{"compound": "As vacancy decorated with 2 H near the interface of Al2O3 on an Ga-terminated GaAs(001) substrate", "system": "1.7 Å into the GaAs from interface 1, the upper cation-terminated (001) face of GaAs against Al2O3", "method": "r²SCAN", "remark": "one site in one model; a metastable level in HSE06; the passivant doesn't stay bonded at the defect; the defect moves or rebonds away from this site; includes a wider rearrangement of the stack; its depth differs with its charge; the same calculation in HSE06 missed its lab check", "+3/+2 trap level above the GaAs valence band edge [eV]": 0.17}